Simulation summary

pyrostilpnite (Ag<sub>3</sub>S<sub>3</sub>Sb) by r2SCAN shifted to the HSE06 gap => calculated onset energy in excess of the band gap E<sub>g</sub> 0.18 eV, direct optical absorption onset E<sub>onset</sub> at 10 μm⁻¹ 2.70 eV, linear absorption coefficient (direct transitions, 589 nm) 0.00 per μm, theoretical maximum power conversion efficiency of a 0.5 μm thick solar cell from direct absorption 12.5 %